Computed values

PdAu8Zn2 (C2/m, monoclinic); r²SCAN; electrons per atom (filled shells, Pd 4d) 9.5; band centre from the Fermi level (filled shells, Pd 4d) -2.23 eV; electrons per atom (filled shells, Au 5d) 9.8; band centre from the Fermi level (filled shells, Au 5d) -4.57 eV; electrons per atom (filled shells, Zn 3d) 10; band centre from the Fermi level (filled shells, Zn 3d) -7.80 eV